First-principles data

pristine Ir(111), ordered monolayer of the phosphonic acid C7H9O3P (R-PO(OH)2 → RPO3H* + ½ H2, R = benzyl)
functional: r2SCAN+rVV10 on rev-vdW-DF2 geometries
remark: not checked against measurements; a thicker slab probably binds a little more strongly; a small difference, which magnifies errors
ΔE_rxn per additional molecule for a coverage change from 3.93 to 4.49 nm⁻² (exothermic if negative): -0.6 eV
ΔE_rxn per additional molecule for a coverage change from 4.49 to 5.24 nm⁻² (exothermic if negative): -0.5 eV

reactant adduct in the vapor-phase ligand-exchange step SiHCl₂CH₃ + Al(CH₃)₃ → SiCl₂(CH₃)₂ + AlH(CH₃)₂, spin multiplicity 1
functional: ωB97M-V//ωB97X-D3(BJ)
remark: not checked against measurements
ΔH(298 K) relative to separated reactants: -27.3 kJ/mol

bulk LiF [Fm-3m], etch reaction LiF(s) + THF(g) → LiF(THF)(g)
functional: rev-vdW-DF2//r2SCAN+rVV10
remark: only r2SCAN+rVV10 has a lab check's verdict
net reaction energy per atom removed: 1.88 eV

α-quartz SiO₂, complex of a substitutional Al impurity at the Si site and a substitutional C impurity at the O site (Al_Si–C_O), ground-state configuration in each charge state
functional: DD-r2SCAN
remark: depends on the cell's size; not checked against measurements
minimum eigenvalue of the elastic dipole tensor P(q = +1), electron chemical potential at the VBM (positive for a defect that expands the host): -19.5 eV
middle of the three eigenvalues of the elastic dipole P, charge state q = +1, Fermi level pinned at the VBM, P > 0 for expansion: 6.7 eV
maximum principal elastic dipole, charge +1, E_F − E_VBM = 0 (positive for expansion): 12.3 eV

(B, N)-codoped rock-salt MgO (2 B replacing Mg, 2 N replacing O, 16 formula units), lowest arrangement found, stress-free, space group Cc, pseudocubic axes a ≤ b ≤ c
functional: PBEsol
remark: not checked against measurements; the rock-salt cell is probably only metastable
cell parameter a: 4.213 angstrom
b-axis lattice constant: 4.241 angstrom
c: 4.241 angstrom
volume per f.u.: 18.94 Å3
maximum deviation from 90° of the angles between lattice vectors: 0.7 °

a-InGaZnO (In:Ga:Zn = 5:1:6), Zn atom (bonded to 4 O; 3.15 Å from the defect) at an O vacancy holding one H (charge -1; as H on metal; the missing O was bonded to 3 In and 1 Zn; nearest metals Zn at 1.7 Å, In at 1.9 Å, In at 2.7 Å, Zn at 3.1 Å and In at 3.2 Å)
functional: LAK on r2SCAN geometries
remark: such values missed their lab check; a learned potential made the glass; metals trap two of the electrons, and in HSE06 such forms are almost never as stable as charge +1
zinc-67 quadrupolar coupling C_Q: -16.3 MHz

bulk Fe2O3 [R-3c], etch reaction 1/2 Fe2O3(s) + 3 Hhfac(g) → Fe(hfac)3(g) + 1.5 H2O(g)
functional: HSE06-D3(BJ)//r2SCAN+rVV10
remark: only r2SCAN+rVV10 has a lab check's verdict; another spin state is close in energy
net reaction energy per atom removed: -0.26 eV

monoclinic ZrO₂ [P2₁/c], complex of a substitutional Mg impurity at the Zr site and a substitutional N impurity at the O site (Mg_Zr–N_O), charge +3, at a 3-fold site of O, C1 symmetry, local vibrational mode: the highest of 3
functional: HSE06 at r2SCAN's lattice
remark: its lab check passed, but had no case like this
harmonic vibrational frequency: 1402 cm-1

interstitial O atom in the vicinity of the a-HfO₂/a-InGa₃Zn₂O₈ interface, distance to interface 1 = 0.7 Å, in a-HfO₂, CN(O) = 1 at q = +2, CN(Hf) = 2 and CN(Zn) = 2 at q = -2
functional: HISS
remark: one site in one model; a metastable level in HSE06; includes a wider rearrangement of the stack; the same calculation in HSE06 missed its lab check
-1/-2 trap level above the valence band edge of amorphous InGa₃Zn₂O₈: 2.07 eV

sphalerite-type CdTe, interstitial Ar (Arᵢ)
functional: r2SCAN+rVV10 with HSE06 band edges
remark: a lower state may be missing
sole stable charge state: 0.00 e

Al(C₂H₅)₃I* dissociating to Al(C₂H₅)₂I* + C₂H₅* on Al/Cu-terminated η2 CuAl(001) in the b < c < a axis convention
functional: rev-vdW-DF2
remark: this method missed its lab check
barrier height from the adsorbed reactant to the transition state: 0.38 eV

amorphous oxide of In and Zn in the atomic ratio 1:2, Zn atom (with a share of the trapped electrons; neighbours O at 1.98, 2.02 and 2.06 Å; nearest metal In at 2.71 Å; 1.79 Å from the defect) at an O vacancy with one H 3.9 Å away (charge -1; as H on metal; the missing O was bonded to 1 In and 3 Zn; the metals nearest to the vacant site are In at 1.7 Å, Zn at 1.8 Å, In at 2.4 Å, In at 2.5 Å and Zn at 3.2 Å)
functional: r²SCAN
remark: a learned potential made the glass; it may ionize in a larger cell; metals trap two of the electrons, and in HSE06 such forms are almost never as stable as charge +1; includes a lasting rearrangement of the glass
sphere-projected s population difference for the same atom (defective minus defect-free): 0.05